| Formula | Space group | Theory | Calculated band gap [eV] |
|---|---|---|---|
| InAl3N2P2 | Cmm2 | HSE06 | 0.0 |